scalar-relativistic r²SCAN run on isolated Co⁰–Y⁰ atom pair, lowest-energy state found, separate α and β spatial orbitals (remark: spin-contaminated, so the true ground state's may differ) finished: Nα − Nβ at R = 1.4 Å = 0.00
scalar-relativistic r²SCAN run on isolated Ba⁰–Hg⁰ atom pair, lowest-energy state found, separate α and β spatial orbitals finished: Nα − Nβ at R = 2.6 Å = 2, Nα − Nβ at R = 2.8 Å = 2, Nα − Nβ at R = 3 Å = 2
scalar-relativistic CCSD(T) run on isolated P⁰–Fe⁰ atom pair, lowest-energy state found, separate α and β spatial orbitals (remark: unlike r2SCAN's) finished: Nα − Nβ at R = 0.5 Å = 1, Nα − Nβ at R = 1.2 Å = 1, Nα − Nβ at R = 1.8 Å = 3
scalar-relativistic PBE0 run on isolated Cs⁰–Hg⁰ atom pair, lowest-energy state found, separate α and β spatial orbitals (remark: unlike r2SCAN's) finished: Nα − Nβ at R = 0.7 Å = 5
scalar-relativistic r²SCAN run on an isolated pair of neutral Ti and Au atoms, lowest electronic state found, spin-unrestricted finished: Nα − Nβ at R = 0.7 Å = 3, Nα − Nβ at R = 0.8 Å = 3, Nα − Nβ at R = 0.9 Å = 3, Nα − Nβ at R = 1 Å = 3, Nα − Nβ at R = 1.1 Å = 3, Nα − Nβ at R = 1.2 Å = 3
scalar-relativistic r²SCAN run on isolated system of two neutral yttrium atoms, lowest-energy state found, separate α and β spatial orbitals finished: Nα − Nβ at R = 0.3 Å = 0.00, Nα − Nβ at R = 0.35 Å = 0.00, Nα − Nβ at R = 0.4 Å = 0.00, Nα − Nβ at R = 0.45 Å = 0.00, Nα − Nβ at R = 0.5 Å = 2, Nα − Nβ at R = 0.6 Å = 2
scalar-relativistic r²SCAN run on an isolated pair of neutral Be and In atoms, lowest electronic state found, spin-unrestricted (remark: spin-contaminated, so the true ground state's may differ) finished: Nα − Nβ at R = 2 Å = 1
scalar-relativistic r²SCAN run on isolated Cr⁰–Fe⁰ atom pair, lowest-energy state found, separate α and β spatial orbitals finished: Nα − Nβ at R = 0.2 Å = 2, Nα − Nβ at R = 0.35 Å = 0.00, Nα − Nβ at R = 0.4 Å = 0.00, Nα − Nβ at R = 0.45 Å = 2, Nα − Nβ at R = 0.5 Å = 2, Nα − Nβ at R = 0.6 Å = 2
scalar-relativistic Hartree-Fock run on an isolated pair of neutral Hf and Pt atoms, lowest electronic state found, spin-unrestricted (remark: unlike r2SCAN's) finished: Nα − Nβ at R = 2 Å = 2
scalar-relativistic ωB97M-V run on isolated F⁰–Pb⁰ atom pair, lowest-energy state found, separate α and β spatial orbitals (remark: unlike r2SCAN's) finished: Nα − Nβ at R = 0.35 Å = 3, Nα − Nβ at R = 0.9 Å = 1
scalar-relativistic LDA run on isolated Co⁰–Hg⁰ atom pair, lowest-energy state found, separate α and β spatial orbitals (remark: unlike r2SCAN's) finished: Nα − Nβ at R = 1.2 Å = 1
scalar-relativistic LDA run on isolated N⁰–Re⁰ atom pair, lowest-energy state found, separate α and β spatial orbitals (remark: unlike r2SCAN's) finished: Nα − Nβ at R = 1.3 Å = 2, Nα − Nβ at R = 1.4 Å = 2, Nα − Nβ at R = 1.5 Å = 2